Computed values

| Crystal | Symmetry | Functional | Result | measured |
|---|---|---|---|---|
| triclinic SiI2 | P-1, No. 2 | r2SCAN+D4 | calculated density 3.87 g/cm3; energy above the convex hull of competing phases 61 meV atom⁻¹ | - |
| monoclinic MnKO2 | P2_1/m, No. 11 | r2SCAN+rVV10 | V/N 13.8 Å³ per atom | - |
| hexagonal Co3Fe3LiP4 | P-6m2, No. 187 | r2SCAN meta-GGA | heat of formation -0.51 eV atom⁻¹ | - |
| Mn3Ni6Zn4Sb7 | R3 | r2SCAN meta-GGA | heat of formation -0.26 eV atom⁻¹ | - |
| tetragonal PdZnF4 | I4_1md, No. 109 | r2SCAN meta-GGA | max. atomic moment 1.38 μB; volume magnetization μ_0M 0.00 T; FM stabilisation energy against the most favourable competing order -29 meV per magnetic atom | - |
| Al(OH)F2 | I41/amd | DFT (PBE) | heat of formation -2.69 eV atom⁻¹ | - |
| tetragonal TaSrTlO4 | P4/nmm, No. 129 | HSE06 hybrid DFT | heat of formation -2.53 eV atom⁻¹ | - |
| tetragonal GaCuBr4 | P-42c, No. 112 | r2SCAN meta-GGA | computed minimum vertical gap between the valence and conduction bands 2.07 eV | - |
| Fe9NbO16 | P3m1 | r2SCANh | heat of formation -1.93 eV atom⁻¹ | - |
| rhombohedral Y2GdH4 | R-3m, No. 166 | r2SCAN meta-GGA | heat of formation -0.67 eV atom⁻¹ | - |
| orthorhombic CuCa2O3 | Immm, No. 71 | DFT (PBE) | net magnetic moment μ 0.00 Bohr magnetons per atom | - |
| 2H-SnS2 | P-3m1, No. 164 | HSE06 hybrid DFT | computed electronic band gap 2.39 eV | band gap 2.2 eV (298 K, direct) |
| HfBe3B2 | P6/mmm | r2SCAN meta-GGA | calculated density 6.98 g/cm3; energy above the convex hull of competing phases 374 meV atom⁻¹; atomisation energy per atom 5.18 eV atom⁻¹; total density of states (TDOS) at E_F 0.26 per eV per atom | - |
| AlO(OH) | Cmc21 | r2SCAN+rVV10 | calculated density 3.15 g/cm3; energy above the convex hull of competing phases 14 meV atom⁻¹; atomisation energy per atom 5.48 eV atom⁻¹ | AlO(OH) (diaspore, Pnma): density 3.378 g/cm³ (298 K, X-ray density) |
| monoclinic AlTlTe2 | C2/m, No. 12 | HSE06 hybrid DFT | computed minimum vertical gap between the valence and conduction bands 1.63 eV | - |
| monoclinic AlH2AsO5 | Cc, No. 9 | r2SCAN+rVV10 | heat of formation -1.84 eV atom⁻¹ | - |
| monoclinic PH2F3 | Cm, No. 8 | r2SCAN+D4 | calculated density 2.04 g/cm3 | - |
| AlSiB6 | Cmmm | DFT (PBE) | calculated density 2.32 g/cm3; energy above the convex hull of competing phases 127 meV atom⁻¹; atomisation energy per atom 5.60 eV atom⁻¹; total density of states (TDOS) at E_F 0.10 per eV per atom | - |
| rhombohedral PbLiF3 | R-3, No. 148 | r2SCAN+rVV10 | calculated density 5.93 g/cm3; energy above the convex hull of competing phases 175 meV atom⁻¹; atomisation energy per atom 4.14 eV atom⁻¹ | - |
| CsPdCl3 | Ibam | HSE06 hybrid DFT | computed electronic band gap 3.07 eV | - |
| monoclinic Cs2FeO5SF | P2_1/m, No. 11 | r2SCAN+U | net magnetic moment μ 0.00 Bohr magnetons per atom | - |
| rhombohedral Cr3MnTe6 | R-3, No. 148 | DFT (PBE) | V/N 25.6 Å³ per atom | - |
| monoclinic FeCoO3 | C2/m, No. 12 | r2SCAN+U | max. atomic moment 3.86 μB; volume magnetization μ_0M 0.22 T; FM stabilisation energy against the most favourable competing order -278 meV per magnetic atom | - |
| hexagonal WVC2 | P6_3/mmc, No. 194 | DFT (PBE) | V/N 9.7 Å³ per atom | - |